Calculated properties

When gaseous AlMe(OMe)2 (name: dimethoxo(methyl)aluminium) is calculated with r2SCAN-D4//ωB97X-D3(BJ) (remark: not checked against measurements; the ion is at best metastable), the adiabatic electron affinity (AEA) is 0.12 eV and the vertical detachment energy of the anion is 1.03 eV. We ran HSE06-D3(BJ)//r2SCAN+rVV10 on the reaction SiH2Cl2(g) → SiHCl2* + H* (dissociative adsorption) at neighbouring atoms of two dimers in one row (bare Ge and bare Ge) on clean Ge(001)-2×1 (2.56 nm² cell) (remark: r2SCAN+rVV10 missed its lab check on barriers) and found that its energy barrier measured from the adsorbed state is 0.64 eV, its transition-state energy relative to the separated reactants is -0.07 eV, its reverse barrier is 1.50 eV and its overall energy barrier (largest rise from any state to a later one) is 0.64 eV. We ran hybrid DFT (HSE06) on interstitial iron in 2H-WSe2 (remark: a lower state may be missing; less sure for a partly filled d or f shell; a charge may not be stable; this method missed its lab check) and found that its double donor level (2+/+) above Ev is 0.02 eV and its double donor level (2+/+) below Ec is 1.49 eV. When manganese interstitial migration in monoclinic ZrO2 (space group P21/c) (path: the lowest for long-range travel along one line, charge +3) is calculated with DFT (r2SCAN) (remark: a rival form or path lies close; the supercell may bias an open shell's anisotropy; not checked against measurements), the migration energy Em at ΔV/V0 = -1.5% (hydrostatic) is 2.822 eV, the migration energy Em at ΔV/V0 = +1.5% (hydrostatic) is 2.577 eV, the migration energy at -2% biaxial strain in the (001) plane is 2.632 eV, the hopping barrier at ε = -1% under uniaxial stress σ ∥ [100] is 2.648 eV and the hopping barrier at ε = +1% under uniaxial stress σ ∥ [100] is 2.744 eV. We ran PBEsol on r2SCAN geometries on a PKA on the Ge sublattice of SiGe (space group F-43m) (single 13.1 eV recoil event, 4 Si nearest neighbours, 144-atom supercell at 0 K, initial velocity ~3° from [111] and 68° from the vector to one of those neighbours, aimed to miss the Si atom 4.1 Å ahead by 2.1 Å) (remark: not checked against measurements) and found that its stored energy of the relaxed damage is 5.46 eV. We ran DD-PBE0 + transition-state theory with r2SCAN prefactors on missing oxygen atom in a low-density amorphous InGaZnO4 network of 4.75 g/cm³ (model 5 (168 atoms/cell)) (remark: a learned potential made the glass; not checked against measurements; corrected for the glass's own relaxation) and found that its log10 of the defect diffusivity in cm²/s, charge +2, 100 °C is -21.3, its log10 of the defect diffusivity in cm²/s, charge +2, 200 °C is -17.1, its log10 of the defect diffusivity in cm²/s, charge +2, 300 °C is -14.4 and its log10 of the defect diffusivity in cm²/s, charge +2, 400 °C is -12.5. When an isolated pair of neutral Na and Rb atoms (lowest electronic state found, positive if the Rb end is positive) is calculated with scalar-relativistic r2SCAN, the dipole moment at a separation of 3 Å is 3.32 D. When C15 TaV2 (space group Fd-3m) (r2SCAN structure) is calculated with LAK + Boltzmann transport with a constant mean free path (remark: the same calculation in r2SCAN missed its lab check), the ordinary RH (295 K, B → 0) is 2.94 ×10⁻¹⁰ m³/C. We ran DFT-PBEsol on wurtzite Al0.67Sc0.33N with Mg on 2.08% of the cation sites and Hf on 2.08% of the cation sites (stress-free, one quasi-random Al30Sc16HfMgN48 cell) (remark: the same calculation in r2SCAN+rVV10 missed its lab check) and found that its ε∞ perpendicular to c is 5.46 and its ε∞ parallel to c is 5.80. When an O atom (bonded to 2 In and 2 Zn; 3.85 Å from the defect) at interstitial H (charge +1; as a hydroxyl; nearest metals Zn at 2.4 Å, In at 2.7 Å, Ga at 2.8 Å, In at 2.8 Å and Zn at 3.0 Å) in amorphous In-Ga-Zn oxide (In:Ga:Zn = 5:1:3) is calculated with LAK on r2SCAN geometries (remark: such values missed their lab check; a learned potential made the glass), the ¹⁷O C_Q is 1.79 MHz. When Cu(CH3) adsorbed on Cu(111) is calculated with rev-vdW-DF2 (remark: this method missed its lab check), the formation energy with Cu(s), CH4(g) and H2(g) as reference states is 1.46 eV. We ran hybrid DFT (HSE06) on wurtzite Al0.67Sc0.33N with 12.5% Be on the cation sublattice compensated by V_N on 4.17% of N sites (σ = 0, monodomain, single SQS configuration, Al26Sc16Be6N46) (remark: the same calculation in r2SCAN+rVV10 missed its lab check) and found that its piezoelectric coefficient d33 is 30.3 pm/V, its piezoelectric coefficient d31 is -10.1 pm/V, its piezoelectric coefficient d15 is -1.5 pm/V and its d33,f (clamped film, along c) is 16.28 pm/V. We ran CCSD(T)//ωB97X-D3(BJ) on MoO2Br2 + SiCl4 → MoO2BrCl + SiBrCl3 (gas-phase ligand exchange) (remark: not checked against measurements) and found that its enthalpy change of the reaction at 298 K is 13.8 kJ mol⁻¹. We ran r2SCAN+rVV10 on rescaled rev-vdW-DF2 geometries on one sulfur atom incorporated on the titanium sublattice of Al3Ti at 4.0 Å below the aluminum-terminated (110) face (structural relaxation displaces sulfur from the site) (remark: the same calculation in rev-vdW-DF2 missed its lab check on pure metals) and found that its E_f(S_Ti) referenced to H2S(g) − H2(g) and solid Ti is 1.84 eV. When PdPb2 (space group I4/mcm) (r2SCAN-relaxed structure) is calculated with LAK + Boltzmann transport with a constant relaxation time (remark: the same calculation in r2SCAN missed its lab check on Hall coefficients for a constant mean free path; a component's sign depends on the scattering that is assumed), the weak-field ordinary Hall coefficient at 295 K with the magnetic field along the a axis is -0.050 ×10⁻¹⁰ m³/C, the low-field ordinary RH (295 K, H ∥ c) is -2.41 ×10⁻¹⁰ m³/C and the low-field ordinary Hall constant at 295 K, averaged over field directions (positive if hole-like) is -0.837 ×10⁻¹⁰ m³/C. We ran ωB97X-D3(BJ) on gaseous c-C5HF7⁺ (doublet, cation of: 1,3,3,4,4,5,5-heptafluorocyclopentene) and found that its lowest Hirshfeld spin population on one C atom that bears no H is 0.01, its highest Hirshfeld spin population on one C atom that bears no H is 0.27, its lowest integrated spin density on a single F atom (Hirshfeld partitioning) is 0.00 and its maximum Hirshfeld spin population ρs(F) is 0.12.